DFT results

At the r²SCAN level, lithium barium bismuth oxide (LiBa₄Bi₃O₁₂) (Im3̄m) shows an E_f of -2.04 eV/atom.
At the PBEsol level, TiMnCo2 (P4/mmm) shows an E_f of -0.27 eV/atom.
According to HSE06, zinc tungstate (ZnWO₄) (I4₁/a) has an E_f of -1.83 eV/atom. Experimentally, ZnWO4 (P2/c) has a formation enthalpy of -293 kcal/mol (298 K).
According to PBEsol, iron germanide (Fe₉Ge) (C2/m) has an E_f of -0.06 eV/atom.
According to LDA, zincblende mercury(II) oxide has an E_f of -0.41 eV/atom. Experiment gives HgO (Pnma) a formation enthalpy of -90.8 kJ/mol (298 K).
According to PBEsol, tricopper antimonide (Cu₃Sb) (Pm3̄m) has an E_f of 0.07 eV/atom. Measurements on Cu3Sb (phase not stated) find a formation enthalpy of -0.0271 eV/atom (298 K).
At the PBEsol level, PbRuO3 (P21/m) shows an E_f of -1.03 eV/atom.
At the r²SCAN+rVV10 level, C₂H₆Zn (P2₁/c) shows an E_f of -0.07 eV/atom.
According to r²SCAN+D3(BJ)-ATM, magnesium vanadium oxide (MgV₅O₁₂) (C2) (remark: doubtful: it includes the strain energy of another functional's geometry) has an E_f of -2.63 eV/atom.
At the MACE-MPA-0 (machine-learned potential) level, K3MoTe4 (I-43m) shows an E_f of -0.60 eV/atom.
According to TPSS, intermetallic MgNbRh₂ (Fm3̄m) (remark: doubtful: it includes the strain energy of another functional's geometry) has an E_f of -0.46 eV/atom.
At the RPA@r²SCAN level, RbKIn2P2O (I4mm) shows an E_f of -0.65 eV/atom.
According to HSE06, intermetallic Lu₃RuGa₂Zn₃ (P6̄2m) has an E_f of -0.45 eV/atom.
According to r²SCAN, magnesium lanthanum oxide (MgLa₂O₄) (Cmce) has an E_f of -3.52 eV/atom.
At the HSE06 level, indium chromium gallium fluoride (InCrGaF₆) (C2) shows an E_f of -2.54 eV/atom.
At the r²SCAN level, intermetallic ZrPd₅In (P4/mmm) shows an E_f of -0.68 eV/atom.